DFT results

Crystal, Space group, System, Functional, Result, expt.
Ag₂BaSe₄Si, I4̄2m, "Ag-site Cd, doped with 12.5% cadmium", r2SCAN meta-GGA, calculated maximum gap around the Fermi energy 0.449 eV; calculated electronic gap between occupied and empty levels 0.000 eV, "undoped Ag2BaSe4Si (tetragonal, I-42m): band gap = 1.83 eV"
K₂PbSeTe, P2₁/m, -, r2SCAN meta-GGA, hole conductivity effective mass (directional harmonic mean) 0.708 m_0, -